Simulation summary

tetragonal RhNiCu in I4mm by PBE → average volume per atom 12.5 Å³ per atom